Formula & Symmetry & System & Theory & Remark & Result \\
\hline
Ti & P63/mmc & slip by 1/3[-12-10] on (10-10), under 2% tensile biaxial strain in the plane & RPBE on r2SCAN geometries & not checked against measurements & γ$_{usf}$, relaxed parallel as well as perpendicular to the slip plane 345 mJ/m² \\
gaseous ZrMe3 & - & name: trimethylzirconium & ωB97M-V//ωB97X-D3(BJ) & - & Zr 4d character of the added electron's orbital in the geometry-optimised anion 57 %; Zr 5s character of the added electron's orbital in the geometry-optimised anion 32 %; fraction of the excess-electron orbital not spanned by the occupied free-atom shells at the anion equilibrium geometry 7 %; rms radius of the added electron's orbital at the anion equilibrium geometry 2.4 Å \\
a-SiO$_{2}$ surface with OH coverage of 4.1 nm⁻² & - & etch step (*O)2SiF2 + CF4(g) → (*O)SiF3 + *OCF3 (CF4 breaking the Si-O back bond; once the site has reacted with 1 HF), at the Si that starts bonded to F at 1.57, F at 1.58, O at 1.60 and O at 1.61 Å, whose 1.61 Å bond breaks, 1.45 nm² cell & HSE06-D3(BJ)//r2SCAN+rVV10 with a CCSD(T) cluster correction & not checked against measurements; one patch of a glass that a learned potential made; one site of one small amorphous model; the surface is metastable, as it has a lower form & initial-state adsorption energy E$_{ad}$ (negative for binding) -0.21 eV; reaction energy from separated reactants to product -0.32 eV \\
the reaction SiHI2* → SiHI* + I* on Si-terminated tetragonal MoSi2(112) & - & - & r2SCAN+rVV10//rev-vdW-DF2 & the same calculation in rev-vdW-DF2 missed its lab check & reaction barrier measured from the adsorbed reactant 0.09 eV \\
elementary step SiCl$_{2}$N(CH$_{3}$)$_{2}$* → N(CH$_{3}$)$_{2}$* + SiCl$_{2}$* on NiSi(111) with mixed Ni/Si termination & - & - & rev-vdW-DF2 & this method missed its lab check & reaction barrier measured from the adsorbed reactant 0.73 eV \\
surface reaction CoO(acac)(ads) → Co(acac)(ads) + O(ads) on Co(0001) & - & acac: acetylacetonate & optB88-vdW//rev-vdW-DF2 & this method puts whole depositions too far uphill & ΔE$_{r}$ (each adsorbed species calculated separately) 0.19 eV \\
an O vacancy in amorphous In-Zn oxide (In:Zn = 5:1) & - & - & DD-PBE0 & a learned potential made the glass; not checked against measurements & SD over sites of the lowest one-hop vacancy diffusion barrier, charge state +2 0.28 eV \\
Al2Ti & Cmmm & with the a axis shorter than b & DFT-HSE06 & not checked against measurements & specific Sharvin conductance, (111) plane 0.414 ×10¹⁵ S/m²; ballistic conductance per area, mean over all planes 0.401 ×10¹⁵ S/m² \\
α-aluminum oxide & - & nitrogen at the oxygen position next to hydrogen in an interstitial position, charge +1, spin 1/2, about C1 symmetry, nucleus: Al with 5 O at 1.83 to 1.94 Å, 1 N at 1.93 Å and 1 H at 2.06 Å, 1.93 Å from the atom with the most spin & DFT-HSE06 & the isotropic part lacks core polarization & isotropic component of the aluminum-27 hyperfine interaction -18.1 MHz; ²⁷Al anisotropic hyperfine constant b (A∥ = a + 2b) 1.84 MHz \\
a-SiOCN (11 at.% H, Si$_{40}$O$_{40}$N$_{18}$C$_{10}$H$_{14}$ supercell) & - & one H2O molecule, at one cell's bottleneck, in a ring of 7 Si, 2 N and 5 O atoms, centred 1.33 Å from the nearest atom of the undisturbed glass, closest contact H to O 1.40 Å & transition-state theory on r2SCAN+rVV10 & not checked against measurements; the glass is a bond-switching model; for the intact gas, which may also react with the glass; uncertain by an order of magnitude or more; a real film may be far more permeable & log10 P at 200 °C for that cell (dilute-gas permeability P in mol/(m·s·Pa)) -24.0; log10 P at 400 °C for that cell (dilute-gas permeability P in mol/(m·s·Pa)) -21.8 \\
Ca$_{3}$Al$_{2}$Si$_{2}$ & Immm & r2SCAN structure, axes a < b < c & DFT-HSE06 & - & specific Sharvin conductance, (111) plane 0.252 ×10¹⁵ S/m² \\
iridium (Ir) & Fm-3m & B interstitial at the (111) ISF & DFT-r2SCAN & - & boron Bader net charge at the most energetically favourable site within the fault 0.34 e; nearest-neighbour distance of B at the lowest-energy site in the fault 2.043 Å; Bader charge of B far from the fault 0.39 e; nearest-neighbor distance of B far from the fault 2.055 Å; ΔV$_{rel}$ at a site remote from the fault plane 8.7 Å3 \\
Ru/o-Hf$_{0.5}$Zr$_{0.5}$O$_{2}$/Ru stack in short circuit ((111)-oriented Pca2_1 film, (0001)-oriented metal) & - & 6 cation planes thick, ordered alloy, hcp Ru strained to fit the film, abrupt single-domain model, polarization counted from cubic fluorite, with 1/2 O removed and 1/2 N added for each outermost cation at its top interface, polarized away from the top interface & HSE06 band edges on the r2SCAN+rVV10 line-up & this method missed its lab check & electron Schottky barrier height with polarization pointing away from the interface 2.09 eV; electron barrier height for polarization directed toward the interface 2.47 eV; depth of the valence-band maximum below the electrode Fermi level (P away from the interface) 3.66 eV; Φ$_{p}$ (P pointing toward the interface) 3.28 eV \\
RuO$_{3}$(ads) → RuO$_{2}$(ads) + O(ads) on Ru(0001) at an I precoverage of 5.9 nm⁻² & - & 1.02 nm² cell & rev-vdW-DF2 & this method missed its lab check on clean surfaces' barriers; the saddle has no imaginary mode on a rigid slab; any barrier to entering the layer is left out & apparent activation barrier, referenced to the gas-phase reactant -2.80 eV \\
reaction Mo((CH3)3CN)2Cl2(g) + 3/5 N2O(g) → Mo(s) + 8/5 CH3C(CH3)NH(g) + 8/5 CH3CN(g) + 3/10 O2(g) + 2 HCl(g) & - & - & rev-vdW-DF2 & this method missed its lab check, putting depositions too far uphill & ΔE$_{el}$ for the reaction 3.94 eV; Gibbs free energy of reaction at 200 °C and 1 bar partial pressure of each gas 0.58 eV; Gibbs free energy of reaction at 300 °C and 1 bar partial pressure of each gas -0.04 eV; Gibbs free energy of reaction at 400 °C and 1 bar partial pressure of each gas -0.65 eV \\
Ti$_{3}$AlC(001)/a-HfO$_{2}$/Ti$_{3}$AlC(001) stack with an interstitial O & - & 9.1 Å from the electrode's outer plane at interface 1, in the amorphous HfO2, 7.2×10¹³ per cm² & DFT-HSE06 & one site in one model; run without spin & charge state q(E$_{F}$ = E$_{F}$,electrode) -2 e; number of electrons transferred from the defect to the electrode (Bader) -0.25; shortest bond length of the O atom, to Hf 1.95 Å; Bader effective charge of the O atom (negative = electrons gained) -1.30 e \\
amorphous HfO2 with 6.7 OH per nm² & - & reaction HexSH → C6H13S* + H* (by S-H scission; HexSH = hexanethiol), 1.19 nm² cell & ωB97M-V//r2SCAN+rVV10 & not checked against measurements; one patch of a glass that a learned potential made; other bonds change too & reaction energy from the separated reactants to the adsorbed products -0.90 eV \\
coincidence interface of Ir(111) with Al-terminated α-Al2O3(0001) & - & matched at 3:1 surface cells, rotated by 30°, Al2O3 strained by -1.1% and -1.1% & DFT-r2SCAN & an idealized interface & minimum interfacial Ir-Al distance 2.61 Å; minimum interfacial Ir-O distance 2.55 Å \\
gaseous LaO(OH) & - & name: hydroxooxolanthanum & ωB97X-D3(BJ) & - & ω$_{harm}$ (mode 1 of 6, numbered by increasing wavenumber) 148 1/cm; ω$_{harm}$ (mode 2 of 6, numbered by increasing wavenumber) 390 1/cm; ω$_{harm}$ (mode 3 of 6, numbered by increasing wavenumber) 466 1/cm; ω$_{harm}$ (mode 4 of 6, numbered by increasing wavenumber) 526 1/cm; ω$_{harm}$ (mode 5 of 6, numbered by increasing wavenumber) 796 1/cm; ω$_{harm}$ (mode 6 of 6, numbered by increasing wavenumber) 3953 1/cm \\
O-covered Re(0001) (8.6 O atoms per nm² on the terrace) & - & etch step *ReO2 + *O → ReO3(g) (the Re is an adatom, and takes O from the terrace), 1.05 nm² cell & r2SCAN+rVV10 & not checked against measurements; a higher saddle may lie on the way & ΔE‡ 1.34 eV; E$_{a}$,rev (from the adsorbed products) 0.49 eV \\
isolated Cr⁰–Mo⁰ atom pair & - & lowest electronic state found, classical scattering by the repulsive part of the potential, by centre-of-mass energy & scalar-relativistic PBE0 & not checked against measurements & momentum-transfer cross section at 100 eV 3.49 Å²; momentum-transfer cross section at 300 eV 2.31 Å²; momentum-transfer cross section at 1000 eV 1.34 Å²; momentum-transfer cross section at 3000 eV 0.692 Å² \\
clean W(110) & - & reaction Hf(NMe2)4 → Hf(NMe2)3* + NMe2* (Hf(NMe2)4 = tetrakis(dimethylamido)hafnium) at a full inhibitor layer of butanal (bound by butanal → C4H7O* + ½ H2; 4.0 per nm²), less one molecule per cell,, 1.48 nm² cell & rev-vdW-DF2//r2SCAN+rVV10 & not checked against measurements & transition-state energy relative to the separated reactants -0.40 eV; transition-state energy relative to the adsorbed state 0.53 eV; ΔE$_{TS}$ = E$_{TS}$(with inhibitor) − E$_{TS}$(without inhibitor), best site on each surface 2.60 eV; reaction energy from the separated reactants to the adsorbed products -0.74 eV \\
anatase TiO2 & I41/amd & interstitial Si & HSE06 + a hydrogenic model with r2SCAN's band mass & a lower state may be missing; the host's gap is unsure; this method missed its lab check & transition level ε(4+/3+) measured from the VBM 3.62 eV; transition level ε(4+/3+) measured down from the CBM 0.07 eV; transition level ε(3+/2+) measured from the VBM 3.64 eV; transition level ε(3+/2+) measured down from the CBM 0.04 eV; transition level ε(2+/+) measured from the VBM 3.67 eV; transition level ε(2+/+) measured down from the CBM 0.02 eV \\
diamond cubic Si & Fd-3m & interstitial Ti, charge +1, spin 3/2, about Td symmetry, nucleus: Si with 4 Si at 2.36 Å, 8.06 Å from the atom with the most spin, mean of 24 alike & DFT-HSE06 & the isotropic part lacks core polarization & ²⁹Si principal hyperfine coupling constant (smallest in magnitude) -1.06 MHz; median-magnitude eigenvalue of A(²⁹Si) -1.09 MHz; largest-magnitude principal component of A(²⁹Si) -1.21 MHz \\